DFT results

With rVV10, we obtain for xenon (Im-3m) a ΔE vs. FCC of 10.66 meV/atom.